| compound | system | method | remark | result |
|---|---|---|---|---|
| (Ta, Li) co-doped anatase TiO2 (3 Ta_Ti + 1 Li_Ti in 16 f.u.) | Pmm2 symmetry, lowest in energy of the configurations tested, relaxed at zero stress | r2SCAN+rVV10 | not checked against measurements | average bond length dav of Ti 1.947 Å; shortest Ti–X bond (X = any bonded atom) 1.822 Å; effective coordination number (ECN) of titanium 5.9; largest titanium shift from the ideal position 0.10 Å; average bond length dav of Ta 1.961 Å; shortest Ta–X bond (X = any bonded atom) 1.898 Å |
| rutile TiO2 supercell (16 formula units) containing 1 interstitial Li plus 1 La substituting for Ti | most stable arrangement identified, P1 cell fully relaxed at 0 GPa | r2SCAN+rVV10 | not checked against measurements; the rutile cell is partly reconstructed; the rutile cell can't hold a distortion that may lower it | average bond length dav of Ti 1.947 Å; shortest Ti–X bond (X = any bonded atom) 1.800 Å; effective coordination number (ECN) of titanium 5.5; largest titanium shift from the ideal position 0.28 Å; average bond length dav of La 2.318 Å; shortest La–X bond (X = any bonded atom) 2.238 Å |
| (Gd, Ta) co-doped anatase TiO2 (1 Gd_Ti + 1 Ta_Ti in 16 f.u.) | most stable arrangement identified, P1 cell fully relaxed at 0 GPa | r2SCAN+rVV10 | not checked against measurements | average bond length dav of Ti 1.945 Å; shortest Ti–X bond (X = any bonded atom) 1.780 Å; effective coordination number (ECN) of titanium 5.8; largest titanium shift from the ideal position 0.20 Å; average bond length dav of Gd 2.189 Å; shortest Gd–X bond (X = any bonded atom) 2.143 Å |
| anatase polymorph of TiO2 doped substitutionally with 1 Lu (for Ti) and interstitially with 1 H per 16 formula units | min-energy config. found, stress = 0, SG Pm | r2SCAN+rVV10 | not checked against measurements | average bond length dav of Ti 1.945 Å; effective coordination number (ECN) of titanium 5.9; average bond length dav of Lu 2.128 Å; effective coordination number (ECN) of lutetium 5.9; average bond length dav of H 0.974 Å; effective coordination number (ECN) of hydrogen 1 |
| anatase TiO2 with 1 Lu for Ti and 1 Ta for Ti in 16 formula units | lowest arrangement found, stress-free, space group Pm | r2SCAN+rVV10 | not checked against measurements | average bond length dav of Ti 1.949 Å; effective coordination number (ECN) of titanium 5.9; average bond length dav of Lu 2.107 Å; effective coordination number (ECN) of lutetium 5.8; average bond length dav of Ta 1.961 Å; effective coordination number (ECN) of tantalum 5.8 |
| rutile-structured TiO2 with Ti-site co-substitution of 1 Bi and 1 Ta per 16-f.u. supercell | most stable arrangement identified, P1 cell fully relaxed at 0 GPa | r2SCAN+rVV10 | not checked against measurements; the rutile cell can't hold a distortion that may lower it | average bond length dav of Ti 1.956 Å; shortest Ti–X bond (X = any bonded atom) 1.857 Å; effective coordination number (ECN) of titanium 5.8; largest titanium shift from the ideal position 0.15 Å; average bond length dav of Bi 2.244 Å; shortest Bi–X bond (X = any bonded atom) 2.217 Å |
| (Pb, Ta) co-doped anatase TiO2 (1 Pb_Ti + 2 Ta_Ti in 16 f.u.) | most stable arrangement identified, P1 cell fully relaxed at 0 GPa | r2SCAN+rVV10 | not checked against measurements | average bond length dav of Ti 1.933 Å; effective coordination number (ECN) of titanium 5.5; average bond length dav of Ta 1.974 Å; effective coordination number (ECN) of tantalum 5.9; average bond length dav of Pb 2.417 Å; effective coordination number (ECN) of lead 6 |
| rutile TiO2 supercell (16 formula units) containing 1 interstitial Li plus 1 In substituting for Ti | most stable arrangement identified, P1 cell fully relaxed at 0 GPa | r2SCAN+rVV10 | not checked against measurements; the rutile cell can't hold a distortion that may lower it | average bond length dav of Ti 1.950 Å; shortest Ti–X bond (X = any bonded atom) 1.834 Å; effective coordination number (ECN) of titanium 5.7; largest titanium shift from the ideal position 0.26 Å; average bond length dav of In 2.116 Å; shortest In–X bond (X = any bonded atom) 2.105 Å |